DFT results

Si(110) with a VNi3 overlayer / r2SCAN with HSE06 band edges (remark: this method failed its lab check) / electron barrier 0.60 eV / hole barrier 0.52 eV
film of monoclinic MoO2(010) on MgO2H2(0001) / r2SCAN+rVV10 with HSE06 band edges (remark: this method failed a lab check: a barrier's change between two metals on one substrate) / electron barrier 5.59 eV / hole barrier 0.96 eV